DFT results

Q: What does PBE0-D3(BJ) give for gaseous Zn(NEt2)2?
A: The Zn-N distance (centre to ligand) is 1.801 Å, the intrinsic atomic orbital charge on the central Zn is 1.34 e and the Bader charge on the central Zn is 1.07 e.

Task: estimate the ωB97X-D3(BJ) result for gaseous Zn(NHtBu) (name: (tert-butylamido)zinc).
Answer: Zn-N distance 1.876 Å

Q: What does ωB97X-D3(BJ) give for gaseous Zn(Me-amd)2 (name: bis(N,N'-dimethylacetamidinato)zinc)?
A: The Zn-N distance (center to ligand) is 2.046 Å, the smallest N-Zn-N angle is 66 degrees and the largest N-Zn-N angle is 135 degrees.

Task: estimate the PBE0-D3(BJ) result for gaseous Zn(triaz)2 (triaz: 1,3-diisopropyltriazenido).
Answer: Zn-N distance (centre to ligand) 2.030 Å, intrinsic atomic orbital charge on the central Zn 1.30 e and Bader charge on the central Zn 1.19 e